DFT results

crystal & system & functional & remark & result \\
\hline
reaction Rh(CH2CHCHCH2)(Cp)* → Rh(cyclo[CCHCHCHCH])(CH2CHCHCH2)* + H* on Rh(111) & - & optB88-vdW//rev-vdW-DF2 & this method puts whole depositions too far uphill & ΔrE for separately adsorbed species -0.76 eV \\
pristine (100) surface of TiN & reaction [C5H7O2]* + Mo(C6H6)2 → [C5H7O2]Mo(C6H6)* + C6H6 at a full inhibitor layer of acetylacetone (enol) (bound by Hacac → C5H7O2* + ½ H2; 3.4 per nm²), less one molecule per cell,, simulation cell cross-section 1.78 nm² & rev-vdW-DF2//r²SCAN+rVV10 & not checked against measurements; a structure isn't fully relaxed & ΔE_rxn (separated reactants → adsorbed products) 0.43 eV; ΔE_rxn (separated reactants → separated products) 0.72 eV \\
the reaction N(CH3)2* + NH3* → HN(CH3)2* + NH2* on Mo/N-terminated β-Mo2N(001) & - & rev-vdW-DF2 & not checked against measurements; the program warned about an electronic state & ΔrE for separately adsorbed species -0.19 eV \\
bare (0001) face of ruthenium & reaction Hf(NEtMe)4 → C12H31HfN4* + H* (by C-H scission; Hf(NEtMe)4 = tetrakis(ethylmethylamido)hafnium) at a full inhibitor layer of (dimethylamino)trimethylsilane (bound by SiMe3(NMe2) → SiC5H14N* + ½ H2; 1.9 per nm²), simulation cell cross-section 1.57 nm² & rev-vdW-DF2//r²SCAN+rVV10 & not checked against measurements; the inhibitors move aside, over an unknown barrier & ΔE_rxn (separated reactants → adsorbed products) -0.52 eV \\
the reaction CNH2* → CNH* + H* on Ru/Si-terminated CsCl-type RuSi(110) & - & optB88-vdW//rev-vdW-DF2 & not checked against measurements & ΔrE for separately adsorbed species 0.18 eV \\
surface reaction cyclo[C(CH2CH3)(SiH)CHCHCHCH](ads) → EtCp(ads) + SiH(ads) on CoSi2(111) with Si termination & - & optB88-vdW//rev-vdW-DF2 & not checked against measurements & ΔrE for separately adsorbed species 0.01 eV \\
dissociation of adsorbed WOCl into adsorbed WO and Cl on W(110) & - & rev-vdW-DF2 & this method puts whole depositions too far uphill & ΔrE for separately adsorbed species 0.57 eV \\
reaction Mo(N(CH3)2)* → Mo(CH3NCH2)* + H* on Mo(111) & - & RPBE//rev-vdW-DF2 & this method puts whole depositions too far uphill & ΔrE for separately adsorbed species 0.20 eV \\